DFT results

[r²SCAN] Hg2TiTeS (space group P-3m1): net magnetic moment μ = 0.0 Bohr magnetons per atom